{"compound": "SnGe2Se6", "space_group": "C2/c", "method": "r2SCAN", "formation enthalpy [eV/atom]": -0.30}
{"compound": "ferroelectric LiNbO3", "space_group": "R3c", "system": "at 6 GPa", "method": "PET-OMat-S (machine-learned potential)", "mean κ_lat (T = 300 K) [W m⁻¹ K⁻¹]": 5.469, "300 K lattice thermal conductivity (LTC) transverse to the c axis [W m⁻¹ K⁻¹]": 4.896, "c-axis lattice thermal conductivity at 300 K [W m⁻¹ K⁻¹]": 6.615, "Tr(κL)/3 at 300 K with zero isotopic mass variance [W m⁻¹ K⁻¹]": 5.481, "experimental value": "LiNbO3 (R3c) at ambient pressure: thermal conductivity = 4.18 W/(m K), thermal conductivity = 4.5 W/(m K) (single crystal, in the basal plane, 300 K), thermal conductivity = 4.4 W/(m K) (single crystal, along c, 300 K)"}